{"compound": "bare Mo(110) slab", "system": "C atom (bonded to 2 H and 2 C; one of 2 alike) of intact adsorbed 3-hexyne, adsorbed at an areal density of 0.89/nm²", "method": "r²SCAN ΔSCF on r²SCAN+rVV10 geometries", "remark": "its lab check passed, but had no case like this", "core-level C 1s binding energy (from the Fermi level, calibrated to one measured line) [eV]": 284.88}
{"compound": "monoclinic HfO2(-111) hydroxylated to 2.3 bridged and 2.3 terminal OH groups/nm²", "system": "C atom (in C9H17HfN2; bonded to H, 2 C and Hf; one of 5 alike) of the adsorbed product of the step O-H* + HfCp(NMe2)3 → O-Hf(C5H5)(NMe2)2* + HNMe2, adsorbed at an areal density of 0.76/nm²", "method": "HSE06 ΔSCF on r²SCAN+rVV10 geometries", "remark": "its lab check passed, but had no case like this; the product may have lower forms", "core-level C 1s binding energy (from the vacuum level of the adsorbate-free surface, calibrated to one measured line) [eV]": 289.70}
{"compound": "α-cristobalite SiO2(101) with 4.9 single silanols per nm²", "system": "C atom (in C6H20HfLaN3O2; bonded to 3 H, N and La) of the adsorbed product of the step La-O-H* + Hf(NMe2)4 → La-O-Hf(NMe2)3* + HNMe2 (earlier: LaCp3 binds at O-H and loses Cp as CpH, then H2O replaces the grafted group's Cp with OH, releasing CpH (twice)), coverage 0.61 per nm²", "method": "HSE06 ΔSCF on r²SCAN+rVV10 geometries", "remark": "its lab check passed, but had no case like this; the product may have lower forms; less sure, as electrons probably drifted into a level that the hole pulls down", "core-level C 1s binding energy (from the vacuum level of the adsorbate-free surface, calibrated to one measured line) [eV]": 291.82}
{"compound": "bare Ru(0001) slab", "system": "C atom (in C6H5S; bonded to H and 2 C, and to Ru of the surface; C-C 1.44 Å, C-surface Ru 2.18 Å; one of 2 alike) of reacted PhSH (split into C6H5S (on Ru) and H (on Ru)), adsorbed at an areal density of 0.99/nm²", "method": "PBEsol ΔSCF on r²SCAN+rVV10 geometries", "remark": "its lab check passed, but had no case like this; other products may be lower", "core-level C 1s binding energy (from the Fermi level, calibrated to one measured line) [eV]": 284.29}
{"compound": "F-terminated Si(100)-(2×1) (one F per dimer atom)", "system": "C atom (bonded to 3 H and Si; one of 3 alike) of intact adsorbed SiMe3(NMe2), adsorbed at an areal density of 0.85/nm²", "method": "PBEsol ΔSCF on r²SCAN+rVV10 geometries", "remark": "its lab check passed, but had no case like this", "core-level C 1s binding energy (from the vacuum level of the adsorbate-free surface, calibrated to one measured line) [eV]": 290.34}
{"compound": "AlN(10-10), with one OH on each top Al and one H on each top N", "system": "C atom (in C3H9Si; bonded to 3 H and Si; one of 3 alike) of the adsorbed product of the step O-H* + SiMe3(NMe2) → O-SiMe3* + HNMe2, coverage 1.08 per nm²", "method": "HSE06 ΔSCF on r²SCAN+rVV10 geometries", "remark": "its lab check passed, but had no case like this; the surface is metastable, as it has a lower form; the product may have lower forms", "core-level C 1s binding energy (from the vacuum level of the adsorbate-free surface, calibrated to one measured line) [eV]": 288.83}